| crystal | symmetry | case | method | remark | result |
|---|---|---|---|---|---|
| NbSi2 | P6222 | free-standing 1.13 nm thick (10-11) film, 29 atomic layers, symmetric Si termination, as-cut d_12 = 0.67 Å to the subsurface Si layer, T = 300 K, I ∥ [1-210] | RPBE on rescaled r2SCAN geometries | not checked against measurements; partly reconstructed from the ideal cut | ballistic conductance per width (Fermi level shifted by -0.2 eV) 2.36 G₀/nm; ballistic conductance per width (Fermi level shifted by -0.1 eV) 2.06 G₀/nm; ballistic conductance per width (Fermi level shifted by +0.1 eV) 2.75 G₀/nm; ballistic conductance per width (Fermi level shifted by +0.2 eV) 2.78 G₀/nm |
| alpha-Al2O3 | R-3c | C on O's site next to Si on Al's site, charge 0, spin 1/2, about C1 symmetry, nucleus: O with 4 Al at 1.85 to 1.97 Å, 2.74 Å from the atom with the most spin | PBEsol on HSE06 geometries | - | isotropic ¹⁷O hyperfine coupling a -22.3 MHz; axial ¹⁷O hyperfine coupling b (A∥ = a + 2b) -5.75 MHz; quadrupole coupling eQVzz/h of ¹⁷O 2.16 MHz; net spin on the atom (in its Voronoi cell) 0.040 electrons |
| gaseous dmbd | - | name: 2,3-dimethyl-1,3-butadiene | binary-encounter-Bethe (BEB) theory on G0W0 levels//ωB97X-D3(BJ) | not checked against measurements | electron energy at the peak of the ionization cross section 72 eV |
| gas-phase ligand-exchange reaction ReF6 + AlH3 → ReHF5 + AlH2F | - | - | ωB97M-V//ωB97X-D3(BJ) | not checked against measurements; strong spin-orbit coupling is left out | reaction enthalpy at 298 K -104.9 kJ/mol; Gibbs energy of reaction at 100 °C and 1 bar -118.4 kJ/mol; Gibbs energy of reaction at 200 °C and 1 bar -122.0 kJ/mol; Gibbs energy of reaction at 300 °C and 1 bar -125.5 kJ/mol; Gibbs energy of reaction at 400 °C and 1 bar -128.9 kJ/mol |
| β-Ga2O3 | C2/m | interstitial C, charge +4, no free-carrier scattering, 1e20 defects/cm³ | PBEsol (partly with r2SCAN force constants) + T-matrix and Boltzmann transport | the same calculation in r2SCAN missed its lab check on dopants that give free carriers; the defect's scattering is probably a little low; rough, as a distortion around the defect is nearly unstable | mean phonon-defect scattering rate (1.5 THz) 110 ns⁻¹; mean phonon-defect scattering rate (2 THz) 160 ns⁻¹; mean phonon-defect scattering rate (3 THz) 220 ns⁻¹; mean phonon-defect scattering rate (4 THz) 190 ns⁻¹; mean phonon-defect scattering rate (6 THz) 220 ns⁻¹ |
| perovskite BaTiO3 with 6 Pb for Ba in 8 formula units | - | one quasi-random cell, stress-free, space group P4mm, pseudocubic axes a ≤ b ≤ c | DFT-PBEsol | not checked against measurements; the cell is polar, so this may be a frozen ferroelectric's response; includes local shifts around the defects | ionic polarization from formal charges 49.5 μC/cm² |
| ZnSe (F-43m) at a substitutional Na doping level of 6.9×10²⁰ cm⁻³ (Zn-site dopant fraction x = 3.12%) | - | periodic neutral impurities, r2SCAN lattice of the undoped host, spin-orbit coupling neglected | HSE06 on r2SCAN geometries | this method missed its lab check | computed change in the band gap (undoped host with as many holes in jellium) -0.003 eV; rise of the absorption edge (undoped host with as many holes in jellium) 0.280 eV; optical effective mass (undoped host with as many holes in jellium) 0.668 m_e; unscreened plasma energy (undoped host with as many holes in jellium) 1.19 eV |
| an extra He atom in amorphous Ti35Al15N50 | - | mean over cells, no tunneling | r2SCAN + harmonic transition-state theory | not checked against measurements; the glass itself settled at a site, which makes this unsure; leaves out a cell with no converged saddle; for H in metallic glasses such barriers are mostly above the measured ones; a learned potential made the glass; may be off by several orders of magnitude | log10 of the diffusivity in m²/s (25 °C) -40.5; log10 of the diffusivity in m²/s (100 °C) -33.6; log10 of the diffusivity in m²/s (400 °C) -21.6 |
| gas-phase dissociative ionization e⁻ + PdCp(OH) → PdCp⁺ + OH + 2 e⁻ | - | - | CCSD(T)//ωB97X-D3(BJ) | not checked against measurements; a ground state's spin is unsure | thermochemical threshold energy at 0 K 9.72 eV |
| HF2⁻-mediated Si–N bond scission in the SiCN model cluster SiF3-N(CH3)SiH3 in water | - | plus 3 explicit H2O, etchant conc. 1 M, proceeding associatively | r2SCAN-D4/SMD//B3LYP-D4 | this method missed its lab check; the change with temperature is unreliable; ωB97M-V's Si-N barriers are far below those from measured etch rates | log10 of the Eyring rate per bond in s⁻¹ (80 °C, 1 mol/L of etchant) 7.3 |
| OH adsorbed on hydroxylated tetragonal SrTiO3(001), SrO-ended, with 3.3 OH that bridge two Sr and 3.3 lattice OH per nm² | - | molecular adsorption, coverage 0.83 nm⁻² | r2SCAN+rVV10 | the real surface's reconstruction is left out; the surface is metastable, as it has a lower form | shortest bond from adsorbate O to surface Sr 2.42 Å; shortest hydrogen bond (O-H···O, from the adsorbate's H to the acceptor) 1.98 Å; largest change in O-H bond length on adsorption 0.000 Å |
| metal–ferroelectric–metal stack (P4mm PbZr0.5Ti0.5O3 (001) film, TiC (001) electrodes, short-circuited) | - | 16 cation planes thick, ending in (Zr,Ti)O2 below and PbO above, ordered alloy, rock-salt TiC strained to fit the film, abrupt single-domain model | PBEsol with a finer k-mesh on r2SCAN+rVV10 geometries | not checked against measurements; the electrode is strained by up to 7.7% | energy difference between the polarities (polarized up minus down) 0.40 J/m² |